Compound	Theory	Theoretical direct band gap [eV]
skutterudite iridium triarsenide	PBE0	1.41